## W7MoSe16 in P-6m2
Boltzmann equation in r²SCAN+D4 results
mean lattice thermal conductivity at 300 K by the Boltzmann equation in r2SCAN: 32.60 W/(m K)
mean width of the phonons, as a share of their frequency, in r2SCAN with dispersion forces at 300 K: 0.2 %
lattice thermal conductivity in its worst direction at 300 K by the Boltzmann equation in r2SCAN: 2.00 W/(m K)
ratio of the lattice thermal conductivity in r2SCAN with dispersion forces at 300 K in the best direction to that in the worst: 23.9